DFT results

- CaMg2Rh(010) surface (Pnma), 11.7 Å film: optPBE-vdW computed band gap 0.00 eV
- TaNb2MoCo8 (P3m1), cobalt-site rhodium (site 2 of 4), 1 in 24: r²SCAN density of states within about 0.4 eV of the Fermi level 1.200 states/eV per atom, spin polarisation near the Fermi level -19.49 %, net spin moment of the cell 33.6 μB, largest spin moment on one atom 1.631 μB
- Ti6InSb2 (P-62m), (10-10) surface, 18.8 Å film: r²SCAN density of states within about 0.2 eV of the Fermi level 0.958 states/eV per atom
- Sc3ZrPd2(101) surface (P4/mmm), 12.6 Å film: GGA-PBEsol (remark: doubtful) density of states within about 0.2 eV of the Fermi level 1.056 states/eV per atom
- WAl4 (Cm), tungsten-site indium (11-fold site), 1 in 9: r²SCAN lattice constant a 5.282 Å, lattice constant b 17.76 Å, lattice constant c 5.233 Å, mean distance from the doped site to its 11 nearest neighbours 2.905 Å, change in volume per atom 1.668 %
- V4SiSb2 (C2/c), silicon-site gallium, 1 in 4: r2SCAN+D3(BJ)+SOC (remark: doubtful: it includes the strain energy of another functional's geometry) substitution energy 1.23 eV
- W2TiMoTe8 (P3m1), neutral tellurium-site vacancy (site 2 of 8), 36-atom cell, from the pure elements: r²SCAN (remark: doubtful: it includes the strain energy of another functional's geometry) defect formation energy 2.20 eV
- TaTiPtAl3 (P6_3mc): BEEF-vdW reflectance at 589 nm 55.03 %, refractive index at 589 nm 3.441, extinction coefficient at 589 nm 3.299, refractive index at 193 nm 1.598, extinction coefficient at 193 nm 2.576
- Mn2GeO4 (Pbam), (010) surface, 13.9 Å film: PBEsol+DMFT (remark: not the ground state) largest lasting moment of a d shell in the paramagnet 4.842 μB, largest instantaneous moment of a d shell 4.858 μB
- Ru4Rh5 (I4/mmm): r2SCAN-L (remark: doubtful: it includes the strain energy of another functional's geometry) energy of formation 0.02 eV/atom
- Y5Bi4Se(110) surface (I4/m), 20.6 Å film: HSE work function 3.62 eV
- LiMgBN2(100) surface (I-4m2), 15.1 Å film: HSEsol computed smallest direct gap 3.642 eV